First-principles data

WRu2Ni in P4/mmm by PET-OMat-S (machine-learned potential) => volume 13.6 Å³ per atom
intermetallic VGaFe₂ in P4/mmm by SevenNet-l3i5 (machine-learned potential) => volume 12.0 Å³ per atom
TiW3 in C2/m by EAM (force field) => volume 16.3 Å³ per atom
LiInSeTe in R3m by PET-OMat-S (machine-learned potential) => volume 30.9 Å³ per atom